Calculated properties

* AsIn3Te3 [R3m]: r²SCAN+rVV10 net magnetic moment 0.00 μB per atom
* GaBrCl [C2/m]: r²SCAN+D4 net magnetic moment 0.00 μB per atom
* GaKO4Sn [Pmc2_1]: r²SCAN density 5.75 g/cm³, energy above competing phases 74 meV/atom, cohesive energy 4.51 eV/atom
* BrK3O3Sn2 [P-3m1], gap: G0W0: the Bethe-Salpeter equation (on r²SCAN's bands, from G0W0's gap) theoretical photon energy of the first bright exciton (counted from G0W0's gap) 3.71 eV
* As4BaO6S [P6/mmm]: rev-vdW-DF2 net magnetic moment 0.00 μB per atom
* Mg3Pd4Sb4 [P-43m]: PBEsol net magnetic moment 0.00 μB per atom
* HfMoNi6 [P-6m2]: r²SCAN formation energy -0.24 eV per atom
* PbFCl-type zirconium oxide sulfide, temperature: 300: PET-OMat, anharmonic (SCPH), on a structure that the potential relaxed and DFT didn't lowest static frequency in the superlattice at 300 K by SCPH in a learned potential 78 cm⁻¹, static frequency of the softest mode that doubles the cell at 300 K by SCPH in a learned potential 78 cm⁻¹, anharmonicity σ at 300 K by SCPH in a learned potential 0.18, vibrational free energy at 300 K by SCPH in a learned potential 27.6 meV per atom, temperature from which it is stable by SCPH in a learned potential 0.0 K
* MgNNi3 [Pm-3m]: PET-OMat, Reuss's bound at 300 K (on a structure that the potential relaxed and DFT didn't) Reuss bulk modulus at 300 K by a learned potential 165 GPa
* Ag2GaLaS4 [I222]: HSE06 net magnetic moment 0.00 μB per atom
* BaEuO4Si [Pnma]: r²SCAN density 5.80 g/cm³, energy above competing phases 31 meV/atom, cohesive energy 6.11 eV/atom
* CoNiO2 [R-3m]: r²SCAN+U formation energy -1.23 eV per atom
* ZrP2O6 [R-3]: HSE06 theoretical band gap 5.79 eV
* cesium bisulfide (CsHS) [P4mm]: r²SCAN net magnetic moment 0.00 μB per atom
* diiridium trisulfide (Ir2S3) [R-3c]: r²SCAN formation energy -0.51 eV per atom [measured: Ir2S3 (Pbcn): formation enthalpy = -234 kJ/mol]
* Ac3Br3Ga [Pm-3m]: r²SCAN+rVV10 net magnetic moment 0.00 μB per atom